Calculated properties

Crystal	Space group	Functional	Result
cubic Cs$_2$NaCuCl$_6$	Fm-3m	r²SCAN+rVV10	occupation n_5p per Cs atom 6.0; VBM-referenced center of mass of the occupied Cs 5p partial DOS -5.74 eV; occupation n_3d per Cu atom 9.1; VBM-referenced center of mass of the occupied Cu 3d partial DOS -3.29 eV; occupation n_3p per Cl atom 5.6; VBM-referenced center of mass of the occupied Cl 3p partial DOS -1.29 eV
monoclinic CaLaMnNbO$_6$	Pc	r²SCAN+U	occupation n_5d per La atom 1.2; VBM-referenced center of mass of the occupied La 5d partial DOS -4.04 eV; occupation n_4f per La atom 0.2; VBM-referenced center of mass of the occupied La 4f partial DOS -3.01 eV; occupation n_3d per Mn atom 5.2; VBM-referenced center of mass of the occupied Mn 3d partial DOS -2.40 eV
orthorhombic HfNiGa$_4$	Cmcm	r2SCAN	density of states at the Fermi level 0.32 per eV per atom
orthorhombic Cs$_2$HfSeS$_2$	Cmcm	r²SCAN+rVV10	electron effective mass m* 0.74 m₀
orthorhombic Ba$_4$BiI$_5$	Immm	r²SCAN+rVV10	slope of E$_g$ versus pressure -88.6 meV/GPa; computed derivative of the band gap with respect to ln V 1.70 eV; computed derivative of the smallest direct gap with respect to ln V 1.70 eV; B 19.2 GPa
Ti2Ni2PdPtAl2	P-4m2	r2SCAN	enthalpy of formation -0.75 eV per atom
triclinic C$_{24}$H$_{32}$O$_5$	P1	r²SCAN+rVV10	Bader volume averaged over C sites 9.4 Å³; Bader volume averaged over H sites 6.6 Å³; Bader volume averaged over O sites 15.0 Å³
triclinic MnP$_4$O$_{11}$	P-1	r²SCAN+U	⟨q$_{Bader}$⟩(Mn) 1.66 e; ⟨q$_{Bader}$⟩(P) 3.88 e; ⟨q$_{Bader}$⟩(O) -1.56 e
tetragonal Nb$_4$GeB	P4/mcc	r2SCAN	principal EFG component V$_{zz}$ at the Nb site 2.46 ×10²¹ V/m²; η of the EFG at Nb 0.65; absolute value of the nuclear quadrupole coupling constant of niobium 19.1 MHz; highest nuclear quadrupole resonance frequency of niobium 3.07 MHz; principal EFG component V$_{zz}$ at the Ge site 12.5 ×10²¹ V/m²; η of the EFG at Ge 0.00
triclinic AgPbMn$_2$Cl$_8$	P-1	r2SCAN	mean Mn spin magnetic moment including the spin polarization it induces 4.49 μ_B
orthorhombic BaCu$_2$Si$_2$	Cmcm	r2SCAN	real relative permittivity (n² − k²) at 633 nm -4.0; dielectric loss factor ε″ at 633 nm wavelength 15
cubic Cu$_4$AuBi	F-43m	r2SCAN	Fermi-level density of states g(E$_F$) in the presence of SOC 0.24 per eV per atom
BaYAg2	P4/mmm	r2SCAN	⟨q$_{Bader}$⟩(Ba) 1.07 e; ⟨q$_{Bader}$⟩(Y) 1.61 e; ⟨q$_{Bader}$⟩(Ag) -1.34 e
monoclinic Au$_2$CuAl	Cm	r2SCAN	ω$_p$ 7.42 eV; rms Fermi velocity ⟨v_F²⟩^(1/2) 11.4 ×10⁵ m/s; product of electrical resistivity ρ and carrier mean free path λ 10.4 ×10⁻¹⁶ Ω m²; ω$_p$,min 6.83 eV; maximum plasma frequency 7.72 eV; ρ × λ (best axis) 9.49 ×10⁻¹⁶ Ω m²
monoclinic Y$_6$CN$_2$S$_2$	C2/m	r2SCAN	stiffness matrix element C$_{44}$ 78.2 GPa; stiffness matrix element C$_{55}$ 79.1 GPa; stiffness matrix element C$_{66}$ 60.6 GPa; stiffness matrix element C$_{15}$ -11.5 GPa; stiffness matrix element C$_{25}$ -5.6 GPa; stiffness matrix element C$_{35}$ -10.1 GPa
YPd2In3	Immm	r2SCAN	ε$_2$^inter(0.5 eV) 64; ε$_2$^inter(0.75 eV) 37; ε$_2$^inter(1 eV) 27; ε$_2$^inter(1.25 eV) 27; ε$_2$^inter(1.5 eV) 30; ε$_2$^inter(2 eV) 20
monoclinic KBiIF$_3$	C2/m	r2SCAN	electron effective mass m* 1.20 m₀
monoclinic Co$_3$CrO$_8$	Cc	HSE06	computed E$_g$^dir 1.73 eV
Ni3PdCu	C2/m	r2SCAN	net spin moment 0.47 μB per atom
monoclinic Sr$_3$(SeO$_3$)$_2$Cl$_2$	C2	r2SCAN	V/N 18.8 Å³ per atom
monoclinic Ti$_4$V$_2$Sn$_3$C$_3$	C2/c	r2SCAN	largest sphere-integrated spin magnetisation 0.64 μ_B; ΔE (lowest non-altermagnetic order minus lowest altermagnetic order) -6.9 meV per magnetic atom
rhombohedral Bi$_3$In$_3$S$_8$	R-3m	HSE06	computed energy band gap 0.00 eV
tetragonal SrPd$_4$Si$_4$	I4/m	r2SCAN	absolute value of the nuclear quadrupole coupling constant of palladium 126 MHz; highest nuclear quadrupole resonance frequency of palladium 36.9 MHz; principal EFG component V$_{zz}$ at the Si site -1.76 ×10²¹ V/m²; η of the EFG at Si 0.52
6H-Ba$_3$Cr$_2$WO$_9$	P6$_3$/mmc	r²SCAN+U	slope of E$_g$ versus pressure -21.6 meV/GPa; computed derivative of the band gap with respect to ln V 3.04 eV; computed derivative of the smallest direct gap with respect to ln V 2.90 eV; volume scaling exponent of the magnetic moment 0.26; B 140 GPa